Computed values

We ran r2SCAN+rVV10 on chalcopyrite BeCN₂ and found that its ρ is 3.35 g/cm³, its energy above the convex hull of competing phases is 112 meV atom⁻¹ and its cohesive energy (E_coh) is 5.83 eV per atom. When LiAs₃O₈ in #15 is calculated with r2SCAN+rVV10, the energy above the convex hull of competing phases is 35 meV atom⁻¹. We ran r²SCAN on neutral V_Cu in CuAg₂SbS₄ in #121 (Cu-rich growth conditions) and found that its formation energy is 1.05 eV. We ran DD-r2SCANH with spin-orbit coupling on Y₂BaSiO₃N₂ in #108 and found that its excess of the smallest direct bandgap over the fundamental bandgap at the DD-r2SCANH level is 0.15 eV. We ran r2SCAN+rVV10 on SnF2·H2O in Cm and found that its bulk modulus is 22 GPa. When PtGd₂ in #62 is calculated with r²SCAN, the ρ is 10.97 g/cm³, the energy above the convex hull of competing phases is 10 meV atom⁻¹, the cohesive energy (E_coh) is 5.49 eV per atom and the total DOS at the Fermi energy is 0.85 per eV per atom. We ran r²SCAN on PdAl4F15 in C2 (remark: the magnetic order is undecided) and found that its site magnetic moment (max.) is 0.64 μB, its spontaneous magnetization is 0.05 T and its energy of the lowest non-ferromagnetic order relative to the ferromagnetic state is 0.0 meV per magnetic atom. When GaNH₂F₂ in #9 is calculated with HSE, the calculated minimum direct band gap is 6.01 eV.